## ZnHg2Be2S5 (#119), [110] axis strained uniaxially by -1.2%
DFT (r2SCAN) results
remark: without LO-TO splitting
highest zone-center phonon frequency: 573 cm⁻¹

## ZnSiN2 (#122), (110) in-plane biaxial strain of -2%
DFT (r2SCAN) results
remark: without LO-TO splitting
highest zone-center phonon frequency: 925 cm⁻¹

## InTaSeCl4 (#5)
DFT (PBEsol) results
remark: without LO-TO splitting
highest zone-center phonon frequency: 356 cm⁻¹

## SnCaI4 (#12)
DFT-LDA results
remark: without LO-TO splitting
highest zone-center phonon frequency: 205 cm⁻¹

## Ti4NO (#10)
hybrid DFT (HSE06) results
remark: without LO-TO splitting
highest zone-center phonon frequency: 586 cm⁻¹

## TaZrB4 (P6/mmm)
DFT (PBEsol) results
remark: without LO-TO splitting
highest zone-center phonon frequency: 798 cm⁻¹

## PtYP2 (#119)
SevenNet-0 (machine-learned potential) results
remark: without LO-TO splitting
highest zone-center phonon frequency: 401 cm⁻¹

## inverse perovskite SnSr3O, [001] axis strained uniaxially by -1.6%
optPBE-vdW results
remark: without LO-TO splitting
highest zone-center phonon frequency: 274 cm⁻¹

## WHfSe2Te2 (#156), with the lattice vectors of VWSe2Te2
r2SCAN+rVV10 results
remark: without LO-TO splitting
highest zone-center phonon frequency: 279 cm⁻¹

## ScB4N5 (#119)
SG4 results
remark: without LO-TO splitting
highest zone-center phonon frequency: 1118 cm⁻¹

## Hg3ZnSe4 (#160)
MACE-MPA-0 (machine-learned potential) results
remark: without LO-TO splitting
highest zone-center phonon frequency: 196 cm⁻¹

## Ir7Mn (#225)
DFT (PBEsol) results
remark: not the ground state; without LO-TO splitting
highest zone-center phonon frequency: 220 cm⁻¹

## Ir2Sc3YMg4 (#38), biaxially strained by -2.25% in the (010) plane, cell otherwise fixed
DFT (r2SCAN) results
remark: without LO-TO splitting
highest zone-center phonon frequency: 288 cm⁻¹

## Pb4CaSe3S2 (#8)
DFT (r2SCAN) results
remark: without LO-TO splitting
highest zone-center phonon frequency: 205 cm⁻¹

## ScK2F5 (#123)
DFT (PBEsol) results
remark: without LO-TO splitting
highest zone-center phonon frequency: 544 cm⁻¹

## Sr2Se3 (#109)
SOGGA results
remark: without LO-TO splitting
highest zone-center phonon frequency: 240 cm⁻¹

## TeSbBr (#156)
r2SCAN+D3(BJ) results
remark: without LO-TO splitting
highest zone-center phonon frequency: 194 cm⁻¹

## AlGaSb2 (#31)
DFT (PBEsol) results
remark: without LO-TO splitting
highest zone-center phonon frequency: 312 cm⁻¹

## L21 SnPd2Hf
hybrid DFT (HSE06) results
remark: without LO-TO splitting
highest zone-center phonon frequency: 145 cm⁻¹

## PbAl3Ta2 (#69)
DFT (r2SCAN) results
remark: without LO-TO splitting
highest zone-center phonon frequency: 360 cm⁻¹

## NiRuHfSi2 (#119)
DFT-LDA results
remark: without LO-TO splitting
highest zone-center phonon frequency: 562 cm⁻¹

## PdPtFeTa (#119), (001) in-plane biaxial strain of -2%
DFT (r2SCAN) results
remark: without LO-TO splitting
highest zone-center phonon frequency: 187 cm⁻¹

## ZnW2S4 (#227)
hybrid DFT (HSE06) results
remark: without LO-TO splitting
highest zone-center phonon frequency: 447 cm⁻¹

## InOsBa2O6 (#225)
DFT (PBEsol) results
remark: not the ground state; without LO-TO splitting
highest zone-center phonon frequency: 791 cm⁻¹